Simulation summary

Formula, Case, Theory, Remark, Result
"initially bare monoclinic HfO2(-111), after replacing 1.5 O per nm² by 2 Br each", "reaction O(surface) + Br2(g) → 2 Br(surface) + 1/2 O2(g), 1.31 nm² cell", RPBE//r2SCAN+rVV10, not checked against measurements, mean ΔE_rxn from zero up to this coverage 0.22 eV
"initially bare Cu(111), after adsorbing 9.1 F per nm²", "reaction 1/2 F2(g) → F(surface), 0.66 nm² cell", r2SCAN+rVV10, this method missed its lab check, mean ΔE_rxn from zero up to this coverage -3.10 eV; mean reaction energy between 6.1 nm⁻² and this coverage -2.92 eV
"AlN(10-10), with one OH on each top Al and one H on each top N, after adsorbing 1.1 HF per nm²", "reaction HF(g) → HF(surface, split or whole), 0.93 nm² cell", r2SCAN+rVV10, "not checked against measurements; a rebuilt layer, which a real surface needn't reach; the starting surface has a lower form", mean ΔE_rxn from zero up to this coverage -2.46 eV
"Br adsorbed on clean Al(111), coverage 10.9 nm⁻²", "reaction HBr(g) → Br(surface) + 1/2 H2(g), surface area of 0.83 nm² per cell", rev-vdW-DF2//r2SCAN+rVV10, "r2SCAN+rVV10 missed its lab check; a rebuilt layer, which a real surface needn't reach", mean ΔE_rxn from zero up to this coverage -1.34 eV